DFT results

Task: estimate the r2SCAN+rVV10 with HSE06 band edges result for a Sr<sub>K</sub> center in cubic potassium antimonide (space group Fm-3m, No. 225) (Wyckoff 8c, x = 0.25, y = 0.25, z = 0.25, in the chemical potential limit that most favors the defect).
Answer: formation energy with Fermi level at valence band top (charge +1) -0.96 eV and formation energy with Fermi level at valence band top (charge 0) 0.49 eV

Task: estimate the r2SCAN with HSE06 band edges result for a Li<sub>i</sub> center in sodium borohydride (space group P4<sub>2</sub>/nmc, No. 137) (chemical potentials set by the host's decomposition products) (remark: further charges may be stable).
Answer: formation energy with Fermi level at valence band top (charge +1) -3.76 eV and formation energy with Fermi level at valence band top (charge 0) 2.56 eV